a shorted capacitor of wurtzite Al0.67Sc0.33N (0001) on Ti-ended TiN(111) and under W(110), 8 cation planes thick, ordered alloy with zigzag chains of the rarer cation, rock-salt TiN and bcc W strained to fit the film, abrupt single-domain model / TASK on r2SCAN+rVV10 geometries (remark: not checked against measurements; the bottom electrode is strained by up to 5.6%) / Δ[(φ_n,top + φ_n,bottom)/2] between polarization states (up − down) -0.37 eV
polar orthorhombic (Pca21) Hf0.75Zr0.25O2 with Ti on 6.25% of the cation sites, stress-free, one quasi-random Hf23Zr7Ti2O64 cell, single domain, axis 1 the long one and 3 along the polarization as counted from fluorite / DFT-HSE06 (remark: not checked against measurements) / elastic modulus C11 292 GPa / elastic modulus C22 397 GPa / elastic modulus C33 391 GPa / elastic modulus C23 115 GPa / elastic modulus C13 66 GPa / elastic modulus C12 102 GPa
diffusion of the pair of substitutional C and a vacancy on Si sites in bulk C54 TiSi2 / RPBE (remark: the same calculation in r2SCAN missed its lab check) / E_m 1.11 eV
hydroxyl-covered (0001) face of alpha-Al2O3 with 15.3 bridged OH groups/nm², band of the C-C stretch of CH bonded to two C and Hf (mixed with the bend of CH bonded to two C and Hf; C-C stretch of CH3 bonded to C; the 4th highest in wavenumber of 4 such; one mode per cell) at the reacting site after the step O-H* + Hf(MeCp)2Me(OMe) → O-Hf(MeCp)2(OMe)* + CH4, cell area 1.4 nm² / r2SCAN+rVV10 (remark: not checked against measurements; the product may have lower forms) / out-of-plane IR intensity per cell 0.1 km/mol
H-covered Mo(100) at a coverage of 20.2 H atoms/nm², starting from the clean surface, 0.79 nm² surface cell / r2SCAN+rVV10 (remark: r2SCAN+rVV10's magnetism here may be an artefact) / average Bader charge, before surface modification, on surface Mo atoms that receive 4 added H -0.10 e / final-state mean Bader charge of surface molybdenum bonded to 4 added H 0.73 e / mean interatomic distance, prior to modification, along the Mo–Mo back bonds that stay intact, for surface Mo binding 4 added H 2.713 Å / d_bb(Mo–Mo), mean over intact back bonds, after modification, surface Mo bonded to 4 added H 2.867 Å
polar orthorhombic hafnium dioxide [Pca21, #29], Y_Hf–F_O, charge -1, spin 1/2, on the O site with 3 Hf at a mean 2.10 Å, about C1 symmetry, nucleus: F with 2 Hf at 2.16 to 2.20 Å and 1 Y at 2.36 Å, part of the defect, 2.16 Å from the atom with the most spin / PBEsol on HSE06 geometries (remark: this charge is never the stable one; the electron may be partly the host's own; in a test radical the isotropic part was over 25% off the all-electron value) / Fermi contact hyperfine constant for ¹⁹F -3.47 MHz / ¹⁹F dipolar hyperfine coupling T (A∥ = A_iso + 2T) 3.48 MHz
amorphous In-Ga-Zn oxide (In:Ga:Zn = 1:4:1), O atom (bonded to 1 In and 2 Ga at 1.81 to 2.10 Å), defect-free, quenched sample 3 / LAK on r2SCAN geometries (remark: such values missed their lab check; a learned potential made the glass; the sign means little, as η is near 1) / C_Q(¹⁷O) -3.27 MHz
zincblende Si0.5Ge0.5 [F-43m, #216], Mn_i, an ordered alloy, charge +1, spin 2, about C3v symmetry, nucleus: Ge with 4 Si at 2.39 to 2.40 Å, 4.9 Å from the atom with the most spin, mean of 3 alike / DFT-HSE06 (remark: the isotropic part lacks core polarization) / ⁷³Ge isotropic HF parameter a -1.55 MHz / ⁷³Ge axial hyperfine parameter b (defined by A∥ = a + 2b) -0.26 MHz
adsorbate-free GaN(10-10), reaction NH3(g) → NH2* + H* (dissociative adsorption; NH2 goes to the Ga atom and H to the N atom) at two top atoms that face each other across a trough (bare Ga and bare N), 1.32 nm² surface cell / r2SCAN+rVV10 (remark: this method missed its lab check on barriers) / surface reaction barrier from the adsorbed reactant, E_act 0.20 eV / apparent barrier referenced to separated reactants -1.46 eV / ΔE‡_rev 0.23 eV
near-interface V_Ga at HfO2/GaN(0001), 6.1-Å depth in GaN relative to interface 1, (0001) (Ga-polar) GaN face adjoining HfO2, bonded to 4 N atoms / TASK (remark: one site in one model; a metastable level in HSE06; a broken-symmetry spin state; the same calculation in HSE06 missed its lab check) / +1/0 trap level above the GaN valence band edge 0.09 eV
the gas-phase protolysis MoH2(EtCp)2 + HCOOH → MoH2(EtCp)(HCOO) + EtCpH, EtCpH: 1-ethylcyclopentadiene / ωB97X-D3(BJ) / reaction entropy change ΔS at 298 K and a pressure of 1 bar 34.3 J/(mol K) / zero-point energy correction to the reaction enthalpy -6.4 kJ mol⁻¹
V_O + Cl near the interface of a-SiO2 on a-InGaZnO4, distance from interface 1 into the amorphous InGaZnO4: 0.8 Å / DFT-HSE06 (remark: one site in one model; the glass itself may hold the carrier; involves a charge at which the stack's own anions bond to each other; this method missed its lab check) / E_t − E_v (+3/+2), a-InGaZnO4 0.20 eV
hydroxylated β-Ga2O3(010), with 5.8 terminal OH and 5.8 bridging OH per nm², N atom (in C6H18N3Zr; bonded to 2 C and Zr, and to Ga of the surface) of the adsorbed product of the step O-H* + Zr(NMe2)4 → O-Zr(NMe2)3* + HNMe2, coverage 0.73 per nm² / HSE06 ΔSCF on r2SCAN+rVV10 geometries (remark: not checked against measurements; the product may have lower forms) / change in N 1s binding energy from that of N bonded to 2 C and Zr in tetrakis(dimethylamino)zirconium vapour -0.15 eV
aqueous conversion of [As(C4H2O6)(OH)3]²⁻ (octahedral, singlet, ligand bound by 2 alcohol O and 1 carboxyl O) to [AsO(C4H3O6)(OH)2]²⁻ (trigonal bipyramidal, singlet, ligand bound by 1 alcohol O and 1 carboxyl O, protonated at alcohol O), balanced by liquid water; ligand, in any protonation state: L-tartrate / ωB97M-V/SMD//B3LYP-D4 with no outer waters (remark: not checked against measurements) / standard Gibbs energy change (ΔG°, 25 °C) 11.2 kJ mol⁻¹
vacant O site near the boundary between non-crystalline HfO2 and non-crystalline Al2O3, interface 1, depth 3.0 Å into a-Al2O3, first shell of 3 Al, Fermi energy at the a-HfO2 VBM, molecular O2 as reference / DFT-HSE06 (remark: one site in one model; not converged with the cell's size; not checked against measurements) / formation energy for a defect charge of +1 2.37 eV
IrAl [Pm-3m, #221], Ir-rich by 0.2 at.% / PBEsol + transition-state theory with r2SCAN vibrations (remark: the same calculation in r2SCAN missed its lab check on diffusion in compounds; pairs of vacancies form at almost no cost in this crystal; a lower path may exist) / diffusion activation energy Q of Al for net transport, not tracer diffusion, at 300 °C 2.44 eV / base-10 logarithm of the net-transport diffusion coefficient of aluminum, as distinct from its tracer value, in cm²/s at 100 °C -35.9 / base-10 logarithm of the net-transport diffusion coefficient of aluminum, as distinct from its tracer value, in cm²/s at 300 °C -24.4 / base-10 logarithm of the net-transport diffusion coefficient of aluminum, as distinct from its tracer value, in cm²/s at 400 °C -21.2 / pre-exponential factor of the net-transport (not tracer) diffusion coefficient of Al 0.001 cm²/s